{"compound": "Ga_Si near the SiO₂/Si₃N₄ interface", "system": "at a depth of 1.1 Å in amorphous SiO₂ from interface 2, with 1 N and 3 O nearest neighbors", "method": "TASK", "remark": "one site in one model; one charge is only metastable; the same calculation in HSE06 missed its lab check", "transition level above valence band of amorphous Si3N4 (0/-1) [eV]": -0.41}
{"compound": "N vacancy near the amorphous Al₂O₃/amorphous Si₃N₄ interface", "system": "at a depth of 3.1 Å in amorphous Si₃N₄ from interface 2, 3-fold coordinated by Si", "method": "TASK", "remark": "one site in one model; one charge is only metastable; the glass itself may hold the carrier; not converged with the cell's size; the same calculation in HSE06 missed its lab check", "transition level above valence band of amorphous Si3N4 (+3/+1) [eV]": -0.27}